Computed values

Formula	Symmetry	System	Method	Remark	Result
M-phase (P21/c) ZrO2 (111) film with 5 layers of metal ions and vacuum on both sides	-	O → 2 F substitution, 2 per 49 Å² on each side	one-shot HSE06 on r2SCAN+rVV10 orbitals and geometries	not checked against measurements	surface energy (mean of both faces, relative to the crystal and free HF and H2O at 0 K) 0.0 J/m2; energy relative to the bulk monoclinic (P21/c) phase and free HF and H2O at 0 K -13.1 meV per cation; energy change from the bare film (per O replaced by 2 F, taking up HF and giving off H2O, negative if favorable) -1.981 eV; change in ionisation energy from the bare film (from the bulk band edge, mean of both faces) 1.26 eV
InGaZnO4 (amorphous)	-	O atom (bonded to 2 In and 1 Ga; 3.35 Å from the defect) at interstitial H (charge -1; as a hydroxyl; nearest metals Zn at 2.6 Å, Ga at 2.7 Å, In at 2.7 Å, Zn at 2.8 Å and Ga at 2.8 Å)	r2SCAN	such values missed their lab check; a learned potential made the glass; metals trap two of the electrons, and in HSE06 such forms are almost never as stable as charge +1	quadrupole coupling C_Q of ¹⁷O 4.83 MHz; field-gradient asymmetry η 0.41
reaction MoCl5* + SiH3* → MoCl4* + SiH3Cl* on Si-terminated hexagonal MoSi2(10-11)	-	-	RPBE//rev-vdW-DF2	this method puts whole depositions too far uphill; the surface itself rearranges	reaction energy (each species adsorbed separately) -0.10 eV
isolated Pt adatom on an unsupported hBN monolayer	-	-	HSE06	such values missed their lab check	transition level above valence band (+1/0) -0.02 eV; transition level relative to the vacuum level (+1/0) -6.59 eV; transition level above valence band (0/-1) 4.26 eV; transition level relative to the vacuum level (0/-1) -2.31 eV
diamond cubic Si	Fd-3m	B migration by the interstitial mechanism, path: the lowest for long-range travel, charge +1	r2SCAN	a rival form or path lies close; this method missed its lab check	lowest principal value of the saddle's elastic dipole less the ground state's orientation average (positive if it expands the crystal) 7.2 eV; middle principal value of the saddle's elastic dipole less the ground state's orientation average (positive if it expands the crystal) 7.2 eV; highest principal value of the saddle's elastic dipole less the ground state's orientation average (positive if it expands the crystal) 14.1 eV
C	Fd-3m	Hf_C at the ISF on the (111) plane, q = 0	r2SCAN (VASP)	-	relaxation volume (far from the fault) 16.5 Å³
ordered In0.125Al0.875N	Cm	phosphorus-for-indium substitution, alloy with an ordered atomic arrangement	r2SCAN with HSE06 band edges	the host's gap may be too narrow	transition level above valence band (+2/0) 4.02 eV; transition level below conduction band (+2/0) 0.51 eV
MoF6 on unpassivated Cu2O(111)	-	adsorbed without dissociation, 0.81/nm²	r2SCAN+rVV10	partly dissociated, with a bond stretched by over 18%; the gap nearly closes, so it's sensitive to the cell and method; distant slab atoms move, so it may depend on the cell's size; the surface is metastable, as it has a lower form	deformation energy of the surface 1.26 eV; deformation energy of the adsorbate 5.59 eV; interaction energy of the deformed adsorbate and surface -9.13 eV; nonlocal dispersion term of the adsorption energy -0.40 eV
I in place of one Ir atom 4.4 Å below the Ir(111) surface	-	-	r2SCAN+rVV10 on rescaled rev-vdW-DF2 geometries	the same calculation in rev-vdW-DF2 missed its lab check on pure metals	substitution energy (I taken from gaseous HI minus ½ H2, Ir returned to solid Ir) 4.78 eV
In-Ga-Zn oxide (amorphous, 3:1:1 metal atomic ratio)	-	O atom (neighbours Ga at 1.82 Å (which has 4 O), In at 2.07 Å (5 O), In at 2.09 Å (6 O)), defect-free, melt-quenched sample 4, broadened by 1 eV, energy scale aligned to the experimental peak of ZnO	r2SCAN with a full core hole	not checked against measurements; a learned potential made the glass	peak cross-section of the O K-edge absorption (1st of 4 peaks) 1.04 Mb; peak cross-section of the O K-edge absorption (2nd of 4 peaks) 0.81 Mb; peak cross-section of the O K-edge absorption (3rd of 4 peaks) 0.66 Mb; peak cross-section of the O K-edge absorption (4th of 4 peaks) 0.41 Mb
polar orthorhombic (Pca21) ZrO2 with In on 6.25% of the cation sites and compensating vacancies on 1.56% of the O sites	-	all stresses relaxed to zero, one SQS model Zr30In2O63, homogeneous (not domain-wall) switching with polar and spacer layers swapped	r2SCAN+rVV10	-	volume per cation site (at the transition state) 34.08 Å³; theoretical band gap (at the transition state) 4.0 eV
Si-O cleavage by aqueous acetic acid in a Si(OSiH3)(OH)2-OSiH3 cluster representing SiO2	-	1 M etchant, 3 more waters treated explicitly, associative channel	ωB97M-V/SMD//B3LYP-D4	this method missed its lab check	gas-phase electronic part of the Gibbs energy barrier at 25 °C -7.2 kJ/mol; continuum solvation part of the Gibbs energy barrier at 25 °C 14.6 kJ/mol; zero-point part of the Gibbs energy barrier at 25 °C 9.6 kJ/mol; thermal enthalpy part of the Gibbs energy barrier at 25 °C -2.9 kJ/mol; entropic (-TΔS) part of the Gibbs energy barrier at 25 °C 63.5 kJ/mol
In-Ga-Zn oxide (amorphous, 3:1:2 metal atomic ratio)	-	O atom (bonded to 3 In and 1 Zn at 2.02 to 2.26 Å) (the 3rd highest in coupling of 3 such), quenched structure 4, no defects	r2SCAN with semicore states	such values missed their lab check; a learned potential made the glass	quadrupole coupling C_Q of ¹⁷O -2.10 MHz
reaction C2F5CH=CH2(g) + e⁻ → CF3CF2CHCH⁻(g) + H(g)	-	parent molecule: 3,3,4,4,4-pentafluoro-1-butene	PBE0-D3(BJ)//ωB97X-D3(BJ)	not checked against measurements	thermochemical threshold energy at 0 K 3.04 eV
amorphous Al2O3 with 7.2 OH per nm²	-	thiophene adsorbed, 1.11 nm² cell	optB88-vdW//r2SCAN+rVV10	not checked against measurements; includes a surface proton's move; one patch of a glass that a learned potential made; the slab has a lower form	molecular adsorption energy (negative if bound) -0.80 eV
gaseous Rh(EtCp)	-	-	r2SCAN-D4//ωB97X-D3(BJ)	the singlet is spin-contaminated, so the true gap may be twice this	energy of the singlet relative to the triplet 23.7 kJ/mol
bare Ru(0001) surface	-	reaction [C2H5O]* + HfCl4 → Cl* + [C2H5O]HfCl3 at a full inhibitor layer of ethanol (bound by EtOH → C2H5O* + ½ H2; 5.7 per nm²), slab cell with a surface area of 1.57 nm²	r2SCAN+rVV10	not checked against measurements; a lower path may exist; from a constrained structure, not a true saddle; the top may be a constrained point on the way into the layer	transition-state energy (relative to the separated reactants) -0.17 eV
the gas-phase dissociative ionization e⁻ + CH2FI → CHFI⁺ + H + 2 e⁻	-	-	B2GP-PLYP-D3(BJ)//ωB97X-D3(BJ)	this method's mean absolute error is over its lab check's limit	thermochemical threshold energy at 0 K 12.19 eV
the aqueous cleavage of the Si-Si bond of SiH2(OH)-Si(OH)3 (a cluster model of silicon) by HF2⁻	-	3 further explicit waters, etchant at 1 mol/L, associative path	ωB97M-V/C-PCM//B3LYP-D4	this method missed its lab check; the change with temperature is unreliable; B3LYP-D4 and ωB97M-V disagree, so the saddle may be misplaced	log10 of the Eyring rate per bond in s⁻¹ (80 °C, 1 mol/L of etchant) 0.4
C-type Sc2O3	-	zirconium-for-scandium substitution, Wyckoff 8a site with 6 O neighbours, mean distance 2.12 Å, chemical potentials set to the elemental phases	rev-vdW-DF2 with HSE06 band edges	not checked against measurements	formation energy with Fermi level in mid gap -0.01 eV; most stable charge with Fermi level in mid gap 1 e
acetylacetone (enol) adsorbed on fluorinated β-Ga2O3(010), with 2.9 terminal F and 8.7 bridging F per nm²	-	adsorbed without dissociation, 0.73/nm²	r2SCAN+rVV10	not checked against measurements; the surface is metastable, as it has a lower form	adsorption energy (negative if bound) -2.06 eV
rock salt ZnO with Mg on 25% of the cation sites	-	stress-free, one quasi-random Zn36Mg12O48 cell	r2SCAN+rVV10	this method missed its lab check	energy relative to the wurtzite phase 50.0 meV per formula unit
C in place of one Si atom 5.1 Å below the Si-terminated C49-TiSi2(021) surface	-	axes a < c < b	RPBE on rescaled rev-vdW-DF2 geometries	the same calculation in rev-vdW-DF2 missed its lab check on pure metals; the real surface would probably be partly covered by its own adatoms	substitution energy (C taken from gaseous CH4 minus 2 H2, Si returned to solid Si) 4.47 eV
MgO	Fm-3m	arsenic-for-magnesium substitution, +1 charge state, 1 × 10²⁰ defects per cm³, excluding phonon scattering by free carriers	PBEsol (partly with r2SCAN force constants) + T-matrix and Boltzmann transport	the same calculation in r2SCAN missed its lab check on dopants that give free carriers	lattice thermal conductivity at 300 K (with only the defect's mass change) 45.5 W/(m K)